Calculated properties

compound & case & functional & remark & result \\
\hline
amorphous In-Ga-O with In:Ga = 2:1 & In atom (bonded to 6 O at 2.14 to 2.43 Å), melt-quench model no. 3, without defects & HSE06 on r²SCAN geometries & such values missed their lab check, which had only other elements; a learned potential made the glass & quadrupole coupling C_Q of ¹¹⁵In 174 MHz \\
amorphous In-Zn-O with In:Zn = 1:2 & In atom (bonded to 6 O; 3.92 Å from the defect) at an O vacancy (charge +2; the missing O was bonded to 2 In and 1 Zn; nearest metals In at 2.1 Å, Zn at 2.2 Å, In at 2.3 Å, Zn at 2.6 Å and Zn at 3.2 Å) & LAK on r²SCAN geometries & such values missed their lab check, which had only other elements; a learned potential made the glass & quadrupole coupling C_Q of ¹¹⁵In 201 MHz \\
amorphous In-Ga-O with In:Ga = 1:2 & In atom (bonded to 6 O; 3.95 Å from the defect) at interstitial H (charge +1; as a hydroxyl; nearest metals Ga at 2.4 Å, Ga at 2.5 Å, In at 3.0 Å, Ga at 3.2 Å and Ga at 3.3 Å) & r²SCAN & such values missed their lab check, which had only other elements; a learned potential made the glass; includes a lasting rearrangement of the glass & quadrupole coupling C_Q of ¹¹⁵In 136 MHz; field-gradient asymmetry η 0.68 \\
a-InGaZnO (In:Ga:Zn = 2:1:3) & In atom (bonded to 5 O at 2.10 to 2.54 Å), melt-quench model no. 4, without defects & r²SCAN & such values missed their lab check, which had only other elements; a learned potential made the glass & quadrupole coupling C_Q of ¹¹⁵In -85 MHz; field-gradient asymmetry η 0.70 \\